Computed values

1. SnSSe [Cm], nanosheet, number of layers: 1: DFT-LDA calculated smallest direct gap 0.872 eV
2. Ge5STe4 [Cm], (010) facet, slab thickness = 6.1 Å: HSE06@PBE electron affinity χ 4.1 eV
3. TiSn2Si3O12 [P2]: PBE+U (remark: doubtful: it includes the strain energy of another functional's geometry) enthalpy of mixing ΔH_mix from the P2 end members TiSiO4 and SnSiO4 -3.782 meV per atom
4. GaAlNP [R3m], Ga_P^×, 28-atom supercell, referenced to the pure elements: PBE+D4 (remark: doubtful: it includes the strain energy of another functional's geometry) formation enthalpy 2.9 eV
5. Cr3Te [Fm-3m], (110) facet, slab thickness = 4.2 Å: MACE-MPA-0 (machine-learned potential) specific surface energy 0.6 J/m2
6. KF [Fm-3m]: SCAN calculated bandgap energy 6.9 eV; vs expt.: band gap = 11.0 eV (rock-salt, approximate)
7. CdZn4Se5 [I-4m2], (100) facet, slab thickness = 6.1 Å: DFT (PBEsol) average nearest-neighbor distance 2.427 Å, geometric slab thickness excluding atomic radii 4.551 Å, minimum interatomic distance 2.390 Å
8. Hf3Co2Ge3 [Cmcm], (001) surface, 19.7 Å film: DFT (PBEsol) average nearest-neighbor distance 2.491 Å, geometric slab thickness excluding atomic radii 18.61 Å, minimum interatomic distance 2.309 Å
9. WSTe [P-6m2], Bi_Te, 1 of 8 replaced: MACE-MPA-0+D3(BJ) (machine-learned potential) substitutional energy 0.7 eV
10. VPtNi [Imm2], (010) surface, 3.7 Å film: DFT (PBEsol) electronic density of states near the Fermi level (within about 0.2 eV) 2.188 states/eV per atom
11. MgZnCl4 [P2/m], Mg_Zn^×, 24 atoms per supercell: PBE+D3 calculated largest gap near E_F 4.566 eV, calculated HOMO-LUMO energy gap ΔE_HL 4.566 eV
12. Hf2ZrBC2 [P3m1], Ti_Zr, 1 of 4 replaced: DFT (PBE) electronic density of states near the Fermi level (within about 0.4 eV) 0.256 states/eV per atom
13. Sc2Au2SnGe [P-4m2]: DFT (PBEsol) bulk modulus B 104 GPa
14. NaCdSb [Pnma], neutral Cd-on-Na antisite, 24-atom cell, from the pure elements: DFT (PBEsol) formation enthalpy 1.5 eV
15. HfWN [P31m], O_N (site 2 of 2), 1 of 9 replaced: WC (remark: doubtful: it includes the strain energy of another functional's geometry) substitutional energy 0.2 eV
16. WMoO5 [Amm2], (010) facet, slab thickness = 9.3 Å: PET-OMat-S (machine-learned potential) specific surface energy 0.8 J/m2
17. SnGeS2Se2 [P2/m], nanosheet, 2 monolayers: PBEsol+D3(BJ) electron affinity χ 5.6 eV
18. TiCoNi2Al2 [Amm2], (010) facet, slab thickness = 4.0 Å: DFT (PBEsol) electronic density of states near the Fermi level (within about 0.2 eV) 0.737 states/eV per atom
19. Sc4Ir7Si6 [Im-3m], Al_Si, 1 of 12 replaced: DFT (PBEsol) (remark: doubtful: it includes the strain energy of another functional's geometry) substitutional energy 0.7 eV
20. PtS2 [P-3m1], nanosheet, 2 monolayers: DFT (PBEsol) electron affinity χ 4.9 eV
21. Zr3Cu2Zn [Fd-3m], O_i^×, 24-atom supercell, referenced to the pure elements: DFT (PBEsol) formation enthalpy -6.4 eV
22. CsKSe3 [Cm]: revPBE calculated bandgap energy 0.7 eV
23. MoSeTe [Cm], nanosheet, 2 monolayers: DFT-LDA (remark: doubtful: it includes the strain energy of another functional's geometry) cleavage energy 0.2 J/m2
24. Cr3AlO4Cl4, nanosheet: DFT-LDA ionization potential 5.7 eV